1. product complex of the gas-phase protolysis TaH2(CH3O)Cp2 + CH3OH → TaH(CH3O)2Cp2 + H2, singlet: ωB97X-D3(BJ) d(Ta–H) for the bond broken by the reaction 4.30 Å, Mayer bond order of the Ta–H bond broken in the reaction 0.00, d(H–O) for the bond broken by the reaction 2.43 Å, Mayer bond order of the H–O bond broken in the reaction 0.00, Ta–O separation for the bond created by the reaction 2.00 Å, MBO(Ta–O) for the bond formed during the reaction 0.93